r²SCAN+rVV10 predicts that AlSiSe (R-3m) has a compression modulus of 40 GPa. r²SCAN+U predicts that Co3NiO8Pb (No. 12) has a valence-band separation Ev1 − Ev2 within the VBM spin channel of 0.22 eV. r2SCAN predicts that Al2Cu3Mg2 (No. 166) has a 400–700 nm absorption cross section per volume of a sphere in water in the small-particle limit of 13 μm²/μm³ and a 700–1350 nm absorption cross section per volume of a sphere in water in the small-particle limit of 5.4 μm²/μm³. HSE06 predicts that MgS4TbTm (No. 74) (remark: 4f levels left out) has a theoretical Eg (direct) of 2.75 eV. r2SCAN predicts that PSc2Sn (No. 63) has an average interband ε₂ between 800 and 2500 nm of 15. r2SCAN predicts that LaP4Rh6 (No. 187) has a CIE L* of 76, an a* coordinate in CIELAB color space of 0.00, a CIELAB b* of -2 and a C* (CIELAB color) of 2. r2SCAN gives CoHf2Pd (No. 12) a mean atoms-in-molecules (AIM) charge on Hf of 1.50 e, a mean atoms-in-molecules (AIM) charge on Co of -1.56 e and a mean atoms-in-molecules (AIM) charge on Pd of -1.43 e. r²SCAN+U+rVV10 predicts that vanadium disulfate (No. 12) has a net magnetization of 0.085 T.